When MgCu2-type Os₂Pr is calculated with r2SCAN+rVV10, the ΔEf is -0.03 eV atom⁻¹.
When IrNi₃Pt₂ in C2/m is calculated with r2SCAN meta-GGA, the ΔEf is -0.06 eV atom⁻¹.
When Ba₄H₆Lu₃NaO₆ in P2₁/c is calculated with r2SCAN meta-GGA, the ΔEf is -2.13 eV atom⁻¹.
We ran r2SCAN meta-GGA on CLu₂Te in R3̄m and found that its ΔEf is -1.03 eV atom⁻¹.
We ran r2SCAN+rVV10 on CsCuS in Pnma and found that its ΔEf is -0.86 eV atom⁻¹.
When Cs₂InPt₂ in P3̄m1 is calculated with r2SCAN+rVV10, the ΔEf is -0.31 eV atom⁻¹.
When Ni₄Y₃ in Cmcm is calculated with r2SCAN meta-GGA, the ΔEf is -0.35 eV atom⁻¹.
When Cs₁₁O₁₃Sb₃ in P1 is calculated with r2SCAN meta-GGA, the ΔEf is -1.61 eV atom⁻¹.
When Al₂O₇Pb₄ in P3̄ is calculated with vdW-DF-cx, the ΔEf is -1.85 eV atom⁻¹.
When Pr2PdSnO7 in Imma is calculated with DFT (PBEsol), the ΔEf is -2.20 eV atom⁻¹.
We ran r2SCAN meta-GGA on In₄Rh₅Sc in C2/m and found that its ΔEf is -0.68 eV atom⁻¹.
When CoGaLu in Pnma is calculated with r2SCAN meta-GGA, the ΔEf is -0.46 eV atom⁻¹.
When AgBiF4 in I41/amd is calculated with r2SCAN meta-GGA, the ΔEf is -2.13 eV atom⁻¹.
We ran r2SCAN+rVV10 on monoclinic MnSb2S4 in C2/m and found that its ΔEf is -0.54 eV atom⁻¹.
When Al₄Ca₆Mg₁₉ in F4̄3m is calculated with r2SCAN meta-GGA, the ΔEf is -0.11 eV atom⁻¹.
We ran r2SCAN+rVV10 on PbVO3Cl in Pnma and found that its ΔEf is -2.14 eV atom⁻¹.
When As₂Cd₂Se₂Sr₃ in R3̄m is calculated with r2SCAN+rVV10, the ΔEf is -1.50 eV atom⁻¹.
We ran r2SCAN+rVV10 on PdRuSbTe₃ in P2₁ and found that its ΔEf is -0.34 eV atom⁻¹.
We ran r2SCAN meta-GGA on ZnSn2O5 in Cmcm and found that its ΔEf is -1.73 eV atom⁻¹.
We ran r2SCAN meta-GGA on AgO₅SbSi in C2/c and found that its ΔEf is -1.82 eV atom⁻¹.
We ran r2SCAN meta-GGA on SZn in P6₃/mmc and found that its ΔEf is -0.81 eV atom⁻¹. In the lab, SZn (phase not stated) shows a formation enthalpy of -205.98 kJ/mol (298.15 K).
We ran r2SCAN meta-GGA on K2BaCaH6 in P21/c and found that its ΔEf is -0.43 eV atom⁻¹.
When O₈Ru₃Sr₂ in C2/m is calculated with r2SCAN meta-GGA, the ΔEf is -1.81 eV atom⁻¹.
When Na₂SnTe₄Zr in P2/c is calculated with r2SCAN+rVV10, the ΔEf is -0.92 eV atom⁻¹.
We ran HSE06 hybrid DFT on Be₂CuHgInTe₅ in P1 and found that its ΔEf is -0.40 eV atom⁻¹.
When CuGe₁₆Mg₁₆Sb₃₁ in P2 is calculated with HSEsol, the ΔEf is -0.09 eV atom⁻¹.
We ran r2SCAN meta-GGA on O₁₂TiYb₄Zr₃ in P1̄ and found that its ΔEf is -3.55 eV atom⁻¹.
We ran r2SCAN meta-GGA on C₄ThU₃ in Cmmm and found that its ΔEf is -0.28 eV atom⁻¹.
We ran r2SCAN+rVV10 on Hg2Cd3SeS4 in I-4m2 and found that its ΔEf is -0.55 eV atom⁻¹.
We ran r2SCAN+U on Mg₈Ni₁₅O₂₄Rh in Cmm2 and found that its ΔEf is -1.80 eV atom⁻¹.
When CaO₆Sr₂W in P2₁/c is calculated with r2SCAN meta-GGA, the ΔEf is -3.06 eV atom⁻¹.
We ran r2SCAN meta-GGA on Sr2ZnO3 in Immm and found that its ΔEf is -2.46 eV atom⁻¹.